First-principles data

According to DFT-r2SCAN, CaPdNpO6 [P-31c] has a formation enthalpy of -2.29 eV/atom.

According to DFT-r2SCAN, Y2Zr4Al3N3 [C2/c] has a formation enthalpy of -1.23 eV/atom.

At the DFT-r2SCAN level, NaBa3Sm3Si6O20 [Ama2] shows a formation enthalpy of -3.32 eV/atom.

According to DFT-r2SCAN, Ca3AuGa3 [C2/m] has a formation enthalpy of -0.62 eV/atom.

At the r2SCAN+rVV10 level, K2PuI4Br2 [C2/m] shows a formation enthalpy of -1.51 eV/atom.

At the DFT-r2SCAN level, ZrIrSi [Pnma] shows a formation enthalpy of -1.20 eV/atom.

According to r2SCAN+rVV10, RbYGeS3 [P21/m] has a formation enthalpy of -1.54 eV/atom.

According to r2SCAN+rVV10, Y3InS [Cmcm] has a formation enthalpy of -1.26 eV/atom.